{"compound": "As2Cd", "space_group": "No. 98", "system": "substitutional Nb on the Cd site, 1 in 8", "method": "TASK", "calculated highest occupied to lowest unoccupied eigenvalue gap [eV]": 0.141}
{"compound": "Ba3PSb2", "space_group": "No. 189", "system": "substitutional Sn on the Sb site, 25% Sn", "method": "mBEEF", "calculated highest occupied to lowest unoccupied eigenvalue gap [eV]": 0.000}